{"formula": "monoclinic ZrO2", "sg": "P21/c", "case": "(Sr_Zr–Ta_Zr) defect complex, charge -2, spin 1/2, about C1 symmetry, nucleus: Zr with 7 O at 2.06 to 2.27 Å, 3.42 Å from the atom with the most spin", "xc": "r²SCAN on HSE06 geometries", "remark": "hardly checked against measurements for such a metal; the isotropic part is numerically unsure by about 3 MHz; the isotropic part lacks core polarization; in a test radical the isotropic part was over 25% off the all-electron value", "isotropic hyperfine parameter a for zirconium-91 [MHz]": -9.40}